Calculated properties

When a recoiling Si atom in Si (Fd-3m) (bonded to 4 Si, 144-atom cell at 0 K, kicked along [0.29 0 -1], 44° from pointing at a bonded neighbour, on a line that passes 1.4 Å from the Si atom 4.3 Å ahead, one trajectory after a recoil of 24.8 eV) is calculated with r2SCAN molecular dynamics, the ΔE_pot at 3.47 fs (relative to the pristine crystal) is 1.34 eV, the ΔE_pot at 5.26 fs (relative to the pristine crystal) is 2.84 eV, the ΔE_pot at 8.07 fs (relative to the pristine crystal) is 5.27 eV, the ΔE_pot at 11.07 fs (relative to the pristine crystal) is 6.48 eV, the ΔE_pot at 16.33 fs (relative to the pristine crystal) is 6.35 eV and the ΔE_pot at 25.16 fs (relative to the pristine crystal) is 10.27 eV. We ran optB88-vdW//r2SCAN+rVV10 on the reaction [C4H7O]* + HfCl4 → Cl* + [C4H7O]HfCl3* at a full inhibitor layer of butanal (bound by butanal → C4H7O* + ½ H2; 5.9 per nm²), less one molecule per cell, on bare Mo(110) slab (in-plane cell area 1.54 nm²) (remark: not checked against measurements; an inhibitor lifts off the surface, over an unknown barrier; an unconfirmed saddle; includes a rearrangement of the surface; the top may be a constrained point on the way into the layer) and found that its apparent activation energy relative to the separated reactants is 0.06 eV and its activation barrier relative to the adsorbed state is 0.61 eV.